Calculated properties

An O atom (neighbours Ga at 1.88 Å (which has 4 O), In at 2.18 Å (5 O), In at 2.19 Å (6 O), In at 2.22 Å (5 O); 3.11 Å from the defect) at interstitial H (charge -1; as H on metal; nearest metals In at 1.9 Å, In at 2.3 Å, Ga at 3.0 Å, Ga at 3.1 Å and In at 3.2 Å) in amorphous indium gallium oxide with an atomic In:Ga ratio of 2:1 was studied in LAK on r²SCAN geometries (remark: such values missed their lab check; a learned potential made the glass; usually not the lowest form at this charge), where its ¹⁷O quadrupolar coupling constant C_Q equals -2.30 MHz and its EFG tensor asymmetry equals 0.75.
migration of Cu along a Σ3 [1-10](112) symmetric tilt grain boundary in fcc-Rh was studied in RPBE (remark: the same calculation in r2SCAN missed its lab check), where its substitutional Cu energy relative to the most stable Cu site there equals 0.00 eV, its energy of the Cu_Rh–v_Rh pair above the most favourable Cu configuration there equals 1.41 eV and its energy of the Cu interstitial/interstitialcy relative to the lowest-energy Cu configuration there equals 1.69 eV.
Within r²SCAN+rVV10 on r²SCAN geometries, an Ni atom inserted into amorphous La2O3 (energetically preferred site of each cell, arithmetic mean over cells) (remark: not checked against measurements; a learned potential made the glass) is found to have an ε(3+/2+) − Ev of 0.53 eV and an ε(2+/+) − Ev of 1.67 eV.
AlMe2(OiPr) adsorbed on bare In0.5Ga0.5As(110) (non-dissociative adsorption, θ = 0.51 nm⁻²) was studied in RPBE-D3//r²SCAN+rVV10 (remark: the same calculation in r2SCAN+rVV10 missed its lab check; the alloy is an ordered stand-in; counts from the monomer, though the vapour can be largely dimers), where its adsorption energy (negative if bound) equals -1.40 eV.
The reaction Mg-O + HCl → Mg-Cl + H-O of one molecule with one Mg-O bond in MgSiO3 with an amorphous structure (one 2.35-Å bond chosen as typical, the Mg under attack bonded to 6 O, the departing O to 1 Si and 3 Mg at 79°, 113° and 126° to that bond, in the reacted structure) was studied in r²SCAN+rVV10 (remark: a learned potential made the glass; other bonds change too; the molecule splits at another bond first), where its partial charge of the attacked magnesium from Bader analysis equals 1.69 e, its partial charge (Bader) on the leaving O equals -1.47 e, its AIM charge on the chlorine atom from the reactant molecule equals -0.82 e and its Bader charge on the transferred H atom equals 0.64 e.
Within LAK on r²SCAN geometries, hexagonal GaN (P63mc) with Cl substituting for 6.25% of the N atoms (2.7×10²¹ cm⁻³) (neutral dopants in a periodic supercell, undoped r2SCAN lattice parameters, without SOC) (remark: not checked against measurements; the structure may be peculiar to so small a cell; the conduction band edge is ill-defined) is found to have an energy shift on doping of the lowest component of the split conduction band minimum of -1.132 eV, a lowest-sublevel spectral weight of the split conduction band minimum (CBM) of 37 %, a dopant-induced shift of the second-lowest CBM sublevel of 0.483 eV and a spectral weight (split conduction band edge, 2nd-lowest level) of 58 %.
Atomic fluorine adsorbed on the (110) surface of W (Im-3m, No. 229) ((5 4 -1) vicinal slab, no reconstruction, steps ∥ [1-11], terraces 11.6 Å across, 1 F/8.2 Å of step, mid-terrace adsorption with 3-fold bonding to terrace W) was studied in r²SCAN+rVV10 on rescaled PBEsol geometries (remark: not checked against measurements), where its relative energy ΔE with respect to the most favorable terrace site equals 0.02 eV.
Si dissolved in Al3Ni2 (P-3m1, No. 164) (element-rich limits at μi = μi(pure element) or where a vacancy formation energy reaches zero, other compounds neglected) was studied in optB86b-vdW on r²SCAN geometries (remark: the same calculation in r2SCAN missed its lab check; this route is in doubt), where its activation energy for Ni-vacancy-mediated diffusion at equilibrium under Ni-rich conditions, referenced to the most stable site equals 7.12 eV and its activation energy for Ni-vacancy-mediated diffusion at equilibrium under Al-rich conditions, referenced to the most stable site equals 3.00 eV.
The recoil ejection of H from the surface of HF-treated Si(111) (starting termination of one H per top Si, uptake of 1.7 HF per nm²) (H recoil perpendicular to and away from the surface, outermost site, 1 H–Si surface bond, cell area 1.15 nm², 0 K) was studied in HSE06 on r²SCAN geometries (remark: the same calculation in r2SCAN missed its lab check on differences between elements' cohesive energies), where its energy to remove a neutral H atom to infinity without relaxation equals 3.87 eV.
The point defect Pd_Pb in TiZrPb2O6 (R3m, No. 160) (Wyckoff 3a site, 9-fold coordinated by O, mean neighbour distance 2.77 Å) was studied in DFT-HSE06 (remark: a lower state may be missing), where its most positive thermodynamically stable charge state equals 2 e and its lowest thermodynamically stable charge state equals -2 e.
The reaction Te-O + H2O → Te-OH + H-O of one molecule with one Te-O bond in TeO2 with an amorphous structure (one bond selected for low ETS, r = 2.13 Å, CN(attacked Te) = 4 O, CN(leaving O) = 2 Te, θ(Te–O–Te) = 112°) was studied in transition-state theory on r²SCAN+rVV10 (remark: not checked against measurements; a learned potential made the glass; other bonds change too; a higher saddle may lie on the way; no tunnelling or back reaction), where its base-10 logarithm of the per-bond reaction rate in s⁻¹ under equilibrium with the gas phase (p = 1 bar, T = 400 °C) equals 4.3 and its base-10 logarithm of the per-bond reaction rate in s⁻¹ under equilibrium with the gas phase (p = 1 bar, T = 900 °C) equals 4.5.
Within r²SCAN-D4/SMD//B3LYP-D4, aqueous Hf–N bond cleavage by H2O2 (O–O bond intact) in the HfF3-NH2 cluster model of an oxidized hafnium nitride surface (3 additional explicit water molecules, 1 M etchant, pathway in which the metal first binds the incoming group) (remark: this method missed its lab check; includes the metal's uptake of water; the metal may hold too few waters) is found to have a reactant-complex free energy at 25 °C, referenced to the free reactants of -151.9 kJ/mol, a G(TS1) − G(separated reactants) for Hf–O formation at 25 °C of -130.4 kJ/mol, a ΔG of the first intermediate (bond unbroken, new non-aqua ligand on the metal) vs. separated reactants at 25 °C of -141.8 kJ/mol, a Gibbs free energy of TS2 (3 H transfers) relative to the separated reactants at 25 °C of -136.8 kJ/mol, a ΔG(separated reactants → Int2) at 25 °C, with the bond still intact and a new ligand other than water on the metal of -170.4 kJ/mol and a Gibbs energy ΔG at 25 °C of transition state 3 (hafnium–nitrogen bond cleavage accompanied by hydrogen transfer) referenced to infinitely separated reactants of -125.5 kJ/mol.
A free-standing (100) slab, 0.41 nm thick, of Ta2Si (I4/mcm, No. 140) (4 atomic planes, both outermost planes Si, [001] transport at 300 K) was studied in PBEsol + non-self-consistent spin-orbit coupling on rescaled r²SCAN geometries (remark: not checked against measurements), where its conductance per unit width in the ballistic limit (Fermi energy shifted by -0.2 eV) equals 4.63 G₀/nm, its conductance per unit width in the ballistic limit (Fermi energy shifted by -0.1 eV) equals 3.44 G₀/nm, its conductance per unit width in the ballistic limit (Fermi energy shifted by +0.1 eV) equals 3.84 G₀/nm and its conductance per unit width in the ballistic limit (Fermi energy shifted by +0.2 eV) equals 4.03 G₀/nm.
Within DFT-r2SCAN, an excess chlorine atom in a-Ru70Ta30 (average over structural models, each at its lowest-energy site) (remark: a most stable site has a host atom moved to another place, and a lower one may have been missed; a learned potential made the glass) is found to have a r_min from Cl to the host of 2.32 Å and a CN of Cl of 6.3.
the transition state of the gas-phase oxidative addition Rh(hfac)(CO)2 + HCl → RhH(hfac)Cl(CO)2 (singlet path; hfac: hexafluoroacetylacetonate) was studied in ωB97X-D3(BJ), where its imag. freq. (abs. value) equals 783 cm^-1 and its sum of Hirshfeld atomic charges Σq over the fragment from reactant 1 equals 0.12 e.
The (La_Hf + La_Hf) complex in ferroelectric orthorhombic HfO2 (charge -1, spin 1/2, about C1 symmetry, nucleus: Hf with 7 O at 2.03 to 2.23 Å, 2.23 Å from the atom with the most spin) was studied in DD-PBE0 on HSE06 geometries (remark: this charge is never the stable one; the defect's images may have set the spin's place; the electron may be partly the host's own), where its integrated spin magnetization in the atom's Voronoi volume equals -0.004 electrons.
Within ωB97M-V//ωB97X-D3(BJ), the protonolysis reaction MoI4 + HN(CH3)2 → Mo(N(CH3)2)I3 + HI in the gas phase (remark: this method missed its lab check on transition metals' reaction enthalpies) is found to have an enthalpy change from reactants to products at 298 K of 7.4 kJ/mol, a ΔGr at 1 bar and 100 °C of 7.5 kJ/mol, a ΔGr at 1 bar and 200 °C of 7.3 kJ/mol, a ΔGr at 1 bar and 300 °C of 7.0 kJ/mol and a ΔGr at 1 bar and 400 °C of 6.5 kJ/mol.
antipolar o-ZrO2 (Pbca) with 6.25% Ga cation substitution compensated by 1.56% vacancies on the O sublattice (epitaxially strained to the (111) plane of the polar phase at -1% biaxial strain, in its own lowest-energy orientation, single Zr30Ga2O63 SQS) was studied in HSE06 on r²SCAN+rVV10 geometries (remark: not checked against measurements), where its calculated energy band gap (counting any defect levels) equals 5.09 eV.
Within PBEsol (partly with r²SCAN force constants) + T-matrix and Boltzmann transport, interstitial Fe in beta-Ga2O3 (C2/m) (charge +3, 5 unpaired electrons, no free-carrier scattering, 1e20 defects/cm³, averaged over directions) (remark: the same calculation in r2SCAN missed its lab check on dopants that give free carriers; the defect's scattering is probably a little low; leaves out scattering by the defect's spin or reorientation; rough, as a distortion around the defect is nearly unstable) is found to have a phonon thermal conductivity at 300 K including only the defect's force-constant perturbation and not its mass of 11.0 W/(m K).
Within binary-encounter-Bethe (BEB) theory on G0W0 levels//ωB97X-D3(BJ), gaseous MoCl(PMe3)2 (name: chlorobis(trimethylphosphine)molybdenum) (remark: not checked against measurements) is found to have an electron-impact TICS at 8 eV of 1.41 Å², an electron-impact TICS at 10 eV of 3.00 Å², an electron-impact TICS at 12 eV of 5.52 Å², an electron-impact TICS at 15 eV of 10.3 Å², an electron-impact TICS at 20 eV of 19.3 Å² and an electron-impact TICS at 30 eV of 31.0 Å².
A Mo atom (bonded to 4 N, and to 3 Mo of the surface) of intact adsorbed Mo(NMe2)4 on bare Mo(110) surface (surface coverage 0.89 nm⁻²) was studied in r²SCAN ΔSCF on r²SCAN+rVV10 geometries (remark: not checked against measurements; partly dissociated, with a bond stretched by over 18%; less sure for a transition metal in a compound), where its core-level Mo 3d5/2 binding-energy shift (relative to Mo bonded to 4 N in gaseous Mo(NMe2)4, after adding the adsorbate-free surface's work function) equals -0.61 eV, its initial-state part of the Mo 3d5/2 shift (relative to Mo bonded to 4 N in gaseous Mo(NMe2)4, after adding the adsorbate-free surface's work function) equals 2.63 eV and its final-state (screening) part of the Mo 3d5/2 shift (relative to Mo bonded to 4 N in gaseous Mo(NMe2)4, after adding the adsorbate-free surface's work function) equals -3.24 eV.
Within DFT (LDA), layered hexagonal (held flat) AlN with Ga on 12.5% of the cation sites and Lu on 12.5% of the cation sites (stress-free, one quasi-random Al36Ga6Lu6N48 cell) (remark: not checked against measurements) is found to have a relative energy with respect to the wurtzite phase of 192.1 meV per formula unit.
Within TASK, an O vacancy with added H near the interface of amorphous ZrO2 on amorphous SiO2 (0.3 Å into the amorphous ZrO2 from interface 1) (remark: one site in one model; a metastable level in HSE06; the glass itself may hold the carrier; the same calculation in HSE06 missed its lab check) is found to have a trap energy ET − EV for the +1/0 transition, with respect to the a-ZrO2 valence band of 4.35 eV.
Within transition-state theory on r²SCAN+rVV10, the reaction B-O + HBr → B-Br + H-O of one molecule with one B-O bond in borophosphosilicate glass with three B and two P to 14 Si (modelled as Si28B6P4O75) (at one 1.37 Å bond picked for a low transition state, with the attacked B bonded to 3 O, and the leaving O to 1 B and 1 Si at an angle of 118° to the bond) (remark: not checked against measurements; the glass is a bond-switching model; may be several orders of magnitude too high; the attacked bond doesn't fully break; no tunnelling or back reaction) is found to have a lg k at 25 °C (rate constant k in s⁻¹, reactant molecule already beside the bond) of -6.3 and a base-10 logarithm of the per-bond reaction rate in s⁻¹ under equilibrium with the gas phase (p = 1 bar, T = 25 °C) of -6.8.